Calculated properties

PBEsol predicts that CaSnMoO6 in P312 has a volume of 13.3 Å³/atom.

PET-OMat-S+D3(BJ) (machine-learned potential) predicts that Hf3ZrS8 in C2/m has a volume of 21.6 Å³/atom.